Simulation summary

1. GaB3Sb4 (space group P-43m): DFT (PBEsol) (remark: doubtful: the k-mesh, or the interpolation on it, may be too coarse) HV (empirical estimate) 7.767 GPa, longitudinal sound velocity vl (polycrystalline) 5.085 km/s, aggregate shear-wave velocity VS 2.925 km/s, elastic-constant Debye temperature TD 354.3 K
2. In₂PAs (space group No. 198): GFN1-xTB (tight binding) HV (empirical estimate) 2.491 GPa